Calculated properties

At the r²SCAN level, ε-iron monosilicide (space group P2₁3) (remark: the magnetic order is undecided) shows a maximum local magnetic moment of 1.50 μ_B, a net magnetization of 0.00 T, an absolute spin polarisation at the Fermi level of 0.00 % and a ferromagnetic stabilization energy relative to the lowest competing magnetic order of -1.9 meV per magnetic atom. In the lab, FeSi (phase not stated) shows a saturation moment per atom of 0.1 μB (5 K, disordered alloy, per Fe atom, magnetisation measurements).
According to r²SCAN, TlSbTeO₆ (space group P-31c) has a cell volume per atom of 17 Å³/atom.
At the r2SCAN+rVV10 level, RbNbTe₂ (space group P6₃/mmc) (elements: metals) shows an energy cost of the most favourable interchange of two atoms of different species of 3.39 eV.
At the HSE06 level, La4W6O23F (space group P-1) shows a formation enthalpy of -2.7 eV/atom.
According to r²SCAN, MnIrB (space group Cmcm) (remark: the magnetic order is undecided) has a total magnetic moment per atom of 1.1 μB per atom.
At the r²SCAN level, LiZn₇Ti₈N₁₆ (space group P1) (remark: the magnetic order is undecided) shows a total magnetic moment per atom of 0.0 μB per atom.
According to r²SCAN, CrPt5Si (space group P4/mmm) has a maximum local magnetic moment of 3.13 μ_B, a net magnetization of 0.32 T, an absolute spin polarisation at the Fermi level of 61 % and a ferromagnetic stabilization energy relative to the lowest competing magnetic order of 13 meV per magnetic atom.
At the r²SCAN level, a (011)-oriented manganese molybdate surface (space group Cmcm) shows a VBM depth below vacuum of 6.0 eV.
According to r2SCAN+rVV10, La₂Bi₃RhTe₉ (space group P31m) has a formation enthalpy of -0.7 eV/atom.
At the r2SCAN+rVV10 level, a (001)-oriented CsRbPtGe₂ surface (space group P-1) shows a surface energy γ of 0.3 J/m2.
At the HSE06 level, MoPo₂ (space group P6₃/mmc) shows a calculated direct gap Eg^dir of 1.25 eV.
According to r²SCAN, KLiBa2B12Se2 (space group C2221) has a shear elastic modulus of 65 GPa and a modulus of elasticity of 151 GPa.